First-principles data

| Formula | Space group | System | Functional | Average frequency-normalised phonon broadening at 300 K from Boltzmann transport in r2SCAN+U with a modified mass for one element [%] | Fraction of κ_L due to wave-like tunneling at 300 K from the r2SCAN+U Boltzmann transport equation with one element's atomic mass altered [%] | Ratio of four-phonon to total scattering for heat-transporting modes at T = 300 K in an r2SCAN+U BTE calculation with the mass of one atomic species altered [%] | Phonon mean free path at 50% cumulative lattice thermal conductivity at 300 K (BTE, r2SCAN+U, one element's mass changed) [nm] |
|---|---|---|---|---|---|---|---|
| MgNiO2 | P4/mmm | temperature: 300, grain: 20, mass of: Mg, mass: 58.7 | Boltzmann equation in r²SCAN+U, with Mg's mass set to 58.7 | 1.44 | 0.61 | 6.5 | 258.5 |
| FNi2O4V | P2_1/c, monoclinic | temperature: 300, mass of: V, mass: 74.9 | Boltzmann equation in r²SCAN+U, with V's mass set to 74.9 | 1.62 | 5.97 | 6.0 | 50.5 |
| AlB2O6W | R-3, rhombohedral | temperature: 300, grain: 20, mass of: Al, mass: 183.8 | Boltzmann equation in r²SCAN+U, with Al's mass set to 183.8 | 0.69 | 0.85 | 2.5 | 133.8 |
| CoCr(BO3)2 | R-3 | temperature: 300, mass of: Cr, mass: 69.7 | Boltzmann equation in r²SCAN+U, with Cr's mass set to 69.7 | 0.64 | 0.64 | 2.1 | 89.4 |